We ran HSE on a (110) thin film of Fe4PtNi (about 8 Å thick (on the ordered crystal's own axes), with Cu for the outermost Fe) and found that its net magnetic moment μ is 1.23 Bohr magnetons per atom.
We ran HISS on SrMnF6 [R-3m, No. 166] and found that its net magnetic moment μ is 0.38 Bohr magnetons per atom.
When Fe4GaAl5 (110) [P4/mmm, No. 123] (4.1 Å film) is calculated with PBEsol+SOC, the net magnetic moment μ is 0.83 Bohr magnetons per atom.
We ran DFT-LDA on Mn3Co2 (001) [C2/c, No. 15] (11.7 Å film) (remark: doubtful) and found that its net magnetic moment μ is 0.55 Bohr magnetons per atom.